Computed values

| compound | symmetry | theory | absorptive part of the interband relative permittivity at 0.5 eV | absorptive part of the interband relative permittivity at 0.75 eV | absorptive part of the interband relative permittivity at 1 eV | absorptive part of the interband relative permittivity at 1.25 eV | absorptive part of the interband relative permittivity at 1.5 eV | absorptive part of the interband relative permittivity at 2 eV |
|---|---|---|---|---|---|---|---|---|
| Ag₂RhZr | I4/mmm, No. 139 | r²SCAN | 4.2 | 9.9 | 11 | 15 | 17 | 22 |